DFT results

| Formula | Case | Functional | Remark | Ionization energy [eV] |
|---|---|---|---|---|
| molybdenum ditelluride (MoTe2) | nanosheet | r2SCAN | - | 5.01 |
| tungsten diselenide (WSe2) | nanosheet | r2SCAN | - | 5.29 |
| MoSTe | nanosheet | r2SCAN+rVV10 | doubtful | 6.06 |
| tungsten disulphide (WS2) | nanosheet, two layers, parallel, S over W | PBE | doubtful | 5.28 |
| AsBrZn2 | nanosheet, two layers, turned 180°, Br over Br | PBE+D3 | doubtful | 4.11 |
| InGaS2 | sheet, two layers, parallel, S over In | HSE06@PBE | doubtful | 6.79 |
| SSeSi | nanosheet | LDA | doubtful | 6.04 |
| AsSbSe2Te | nanosheet, two layers, turned 180°, Se over Se | HSE03 | doubtful | 5.53 |
| BiSbSeTe2 | sheet, two layers, turned 180°, Te over Sb | HSE06 | doubtful | 5.02 |
| germanium carbide (GeC) | nanosheet | rev-vdW-DF2 | - | 5.00 |
| zirconium(IV) sulfide (ZrS2) | nanosheet, two layers, turned 180°, S over Zr | HSE06 | - | 7.03 |
| GeSSe | nanosheet | r2SCAN+D3(BJ) | doubtful | 6.31 |
| PtSSe | nanosheet | rSCAN | doubtful | 6.70 |
| SnTe2Zn | nanosheet, two layers, parallel, Te over a hollow | PBEsol+D3(BJ) | doubtful | 5.69 |
| tungsten telluride (WTe2) | nanosheet, two layers, turned 180°, Te over a hollow | PBEsol | - | 4.77 |
| Sb2SeTe2 | nanosheet, two layers, turned 180°, Te over Se | HSE06@PBE | doubtful | 5.40 |